At the r²SCAN+rVV10 shifted to the HSE06 gap level, BaCdCl$_{6}$In$_{2}$ (No. 148) shows a threshold energy for direct absorption of 1 per micrometer of 4.12 eV, a computed onset–gap separation (E$_{onset}$ − E$_{gap}$) of 0.25 eV, a threshold energy for direct absorption of 10 per micrometer of 4.28 eV, a direct absorption coefficient at 589 nm of 0.00 per μm and a limiting efficiency of a 0.5-micrometre-thick solar cell based on the direct absorption spectrum of 0.0 %.